r2SCAN+rVV10 gives AgCu3In4Te8 (space group P1) a density of 6.02 g/cm3, a formation energy with respect to competing phases of 2 meV atom⁻¹ and an atomization energy per atom of 3.21 eV/atom.
r2SCAN meta-GGA predicts that Nb4NiB (space group P4/mcc) has a density of 8.34 g/cm3, a formation energy with respect to competing phases of 55 meV atom⁻¹, an atomization energy per atom of 6.40 eV/atom and a density of states at the Fermi level of 0.53 per eV per atom.
r2SCAN+rVV10 predicts that Sn2Sb2Se5 (space group Pnma) has a density of 5.88 g/cm3, a formation energy with respect to competing phases of 20 meV atom⁻¹ and an atomization energy per atom of 3.25 eV/atom.
r2SCAN+rVV10 predicts that La5RhSb2 (space group Pnma) has a density of 7.00 g/cm3, a formation energy with respect to competing phases of -14 meV atom⁻¹, an atomization energy per atom of 5.11 eV/atom and a density of states at the Fermi level of 0.79 per eV per atom.
r2SCAN meta-GGA gives Zr6Pb2O (space group P4/mnc) a density of 8.79 g/cm3, a formation energy with respect to competing phases of 124 meV atom⁻¹, an atomization energy per atom of 5.51 eV/atom and a density of states at the Fermi level of 0.56 per eV per atom.
r2SCAN meta-GGA predicts that Ta3Nb2B6 (space group Cmmm) has a density of 11.20 g/cm3, a formation energy with respect to competing phases of 11 meV atom⁻¹, an atomization energy per atom of 7.53 eV/atom and a density of states at the Fermi level of 0.24 per eV per atom.
r2SCAN meta-GGA predicts that BiV3O9 (space group C2) (non-spin-polarized) has a density of 4.29 g/cm3 and an atomization energy per atom of 5.49 eV/atom.
r2SCAN meta-GGA gives BaCo2P2 (space group I4/mmm) a density of 5.90 g/cm3, a formation energy with respect to competing phases of -92 meV atom⁻¹, an atomization energy per atom of 4.51 eV/atom and a density of states at the Fermi level of 0.48 per eV per atom.